PtAu₂O₅ (space group P2₁/m)
functional: r2SCAN
volumetric mass density: 9.11 g/cm³
decomposition energy (negative if stable): 51 meV per atom
cohesive energy: 3.61 eV atom⁻¹
D(E_F): 0.19 per eV per atom

Ag3GaSiO5 (space group P1)
functional: r2SCAN
formation energy from the elements: -1.46 eV atom⁻¹

BiCo₂O₆ (space group P3̄1m)
functional: r2SCAN
volumetric mass density: 7.43 g/cm³
decomposition energy (negative if stable): 15 meV per atom
cohesive energy: 4.30 eV atom⁻¹
D(E_F): 0.56 per eV per atom

RbCdInBi₂ (space group Cmme)
functional: r2SCAN
calculated E_gap: 0.00 eV

Pt3AlO2 (space group P-3m1)
functional: r2SCAN
shear modulus: 85 GPa
modulus of elasticity: 228 GPa

Fe₂Be₁₃B (space group R3̄m)
functional: r2SCAN
volumetric mass density: 3.14 g/cm³
cohesive energy: 4.13 eV atom⁻¹
D(E_F): 0.099 per eV per atom

lithium pyroarsenate (Li₄As₂O₇) (space group P1̄)
functional: a fit to the RPA's screening (on r2SCAN's bands)
inverse screening length: 1.35 Å⁻¹

TiCrMnC (space group P4/nmm)
functional: r2SCAN
bulk modulus B: 117 GPa

Lu2Si2O7 (space group C2/m)
functional: an optimally tuned hybrid (PBE-based)
optimally tuned α_SR: 33.6 %
quadratic spread of the Wannier function used to tune the functional: 0.93 Å²

LiNbFeAl (space group F4̄3m), double counting: fixed, bands: r2scan, kelvin: 600
functional: r2SCAN+DMFT at 600 K with a fixed double counting, paramagnetic
calculated paramagnetic-phase band gap from dynamical mean-field theory: 0.0 eV
largest screened local moment along one axis from paramagnetic DMFT: 0.56 Bohr magnetons
largest equal-time local moment along one axis in DMFT: 1.76 Bohr magnetons

La2YSe (space group P4/nmm)
functional: r2SCAN
formation energy from the elements: -0.99 eV atom⁻¹

AlTaWO₇ (space group P2₁/c), ISPIN = 1
functional: r2SCAN+rVV10
formation energy from the elements: -2.86 eV atom⁻¹